Within PBE+D3(BJ), SnTeO5 [Pnma] (remark: doubtful: it includes the strain energy of another functional's geometry) is found to have a formation energy per atom of -0.96 eV per atom.